First-principles data

PBEsol ΔSCF on r2SCAN+rVV10 geometries run on dried amorphous SiO2, with strained, exposed Si and 1.4 free OH per nm², O atom (bonded to H and C; accepting an H bond from O, donating an H bond to O) of intact adsorbed acetylacetone (enol), coverage 0.69 per nm² (remark: not checked against measurements; one small patch, and a learned potential made the glass; the surface is metastable, as it has a lower form; at best metastable, as a reacted form is lower) finished: core-level O 1s binding-energy shift (relative to O bonded to H and C in gaseous Hacac) = 0.83 eV
HSE06 ΔSCF on r2SCAN geometries run on β-gallium sesquioxide, (O(i) + O(i)) complex, charge 0, on the O site with 3 Ga at 1.84 to 1.94 Å, atom: O with 1 O at 1.47 Å and 3 Ga at 1.93 to 2.24 Å, bonded to the defect's own O (remark: such values missed their lab check) finished: ΔE_B(O 1s) relative to the same site in the perfect lattice = 1.92 eV, O 1s core-level shift with respect to the site-averaged pristine bulk value = 1.69 eV